Calculated properties

According to HSE06 hybrid DFT, a substitutional Ni impurity at the Sn site in rutile SnO₂ in P4₂/mnm (charge-state-specific ground-state geometry) (remark: the supercell may bias an open shell's anisotropy; not checked against measurements) has a change in defect formation energy at -1.5% volumetric strain under hydrostatic deformation, charge state -2, Fermi level at the VBM of 23 meV, a change in defect formation energy at +1.5% volumetric strain under hydrostatic deformation, charge state -2, Fermi level at the VBM of -31 meV, a strain-induced shift in formation energy under -2% in-plane biaxial strain on (001), q = -2, EF = E_VBM of 68 meV, a strain-induced shift in formation energy under +2% in-plane biaxial strain on (001), q = -2, EF = E_VBM of -96 meV, a change in defect formation energy at -1% strain under uniaxial stress along [100], charge state -2, Fermi level at the VBM of 13 meV and a change in defect formation energy at +1% strain under uniaxial stress along [100], charge state -2, Fermi level at the VBM of -6 meV. At the HSE06 hybrid DFT level, a Li–vacancy defect pair (Li_Be–V_Be) in wurtzite BeO (charge-state-specific ground-state geometry) (remark: not checked against measurements) shows a hydrostatic strain-induced shift in formation energy for charge state q = 0 at ΔV/V = -1.5% of 146 meV, a hydrostatic strain-induced shift in formation energy for charge state q = 0 at ΔV/V = +1.5% of -156 meV, a formation energy at -2% (001) biaxial strain relative to the unstrained crystal, q = 0 of 287 meV, a formation energy at +2% (001) biaxial strain relative to the unstrained crystal, q = 0 of -396 meV, a strain-induced shift in formation energy for the lowest-energy defect orientation, uniaxial stress along [100], -1% strain, q = 0 of 52 meV and a strain-induced shift in formation energy for the lowest-energy defect orientation, uniaxial stress along [100], +1% strain, q = 0 of -74 meV. At the HSE06 hybrid DFT level, a Na–S defect pair (Na_Zn–S_O) in B4 ZnO (charge-state-specific ground-state geometry) (remark: not checked against measurements) shows a change in defect formation energy at -1.5% volumetric strain under hydrostatic deformation, charge state +3, Fermi level at the VBM of 372 meV, a change in defect formation energy at +1.5% volumetric strain under hydrostatic deformation, charge state +3, Fermi level at the VBM of -380 meV, a strain-induced shift in formation energy under -2% in-plane biaxial strain on (001), q = +3, EF = E_VBM of 371 meV, a strain-induced shift in formation energy under +2% in-plane biaxial strain on (001), q = +3, EF = E_VBM of -484 meV, a strain-induced shift in formation energy for the lowest-energy defect orientation, uniaxial stress along [100], -1% strain, q = +3, EF = E_VBM of 84 meV and a strain-induced shift in formation energy for the lowest-energy defect orientation, uniaxial stress along [100], +1% strain, q = +3, EF = E_VBM of -24 meV. At the HSE06 hybrid DFT level, a Zr–Zr defect pair (Zr_Al–Zr_Al) in corundum (Al₂O₃) (charge-state-specific ground-state geometry) (remark: the spin is unsure; not checked against measurements) shows a hydrostatic strain-induced shift in formation energy for charge state q = 0 at ΔV/V = -1.5% of 565 meV, a hydrostatic strain-induced shift in formation energy for charge state q = 0 at ΔV/V = +1.5% of -545 meV, a formation energy at -2% (001) biaxial strain relative to the unstrained crystal, q = 0 of 1464 meV, a formation energy at +2% (001) biaxial strain relative to the unstrained crystal, q = 0 of -1392 meV, a strain-induced shift in formation energy for the lowest-energy defect orientation, uniaxial stress along [100], -1% strain, q = 0 of 250 meV and a strain-induced shift in formation energy for the lowest-energy defect orientation, uniaxial stress along [100], +1% strain, q = 0 of -250 meV.